Calculated properties

Task: estimate the PET-OMat-S (machine-learned potential) result for tetragonal CoPtNi2Ag4 (I4mm).
Answer: bulk modulus K 128 GPa

Task: estimate the DFT-HSE06 result for MoCr4In (F-43m) (on the lattice of MoCr4Al).
Answer: bulk modulus K 309 GPa

Task: estimate the SevenNet-0 (machine-learned potential) result for GeSiO3 (P2/c).
Answer: bulk modulus K 37 GPa

Task: estimate the DFT-PBEsol result for BiSF (P4/nmm) (on the lattice of YSF).
Answer: bulk modulus K 164 GPa